the reaction CH2C(C)CH* → CH2CC* + CH* on Ru(0001) precovered with 3.9 CN per nm² (1.02 nm² cell) was studied in RPBE//rev-vdW-DF2 (remark: the layer rearranges into a higher form than its reference, and a lower one may exist), where its reverse activation barrier from the separately adsorbed products equals 0.84 eV.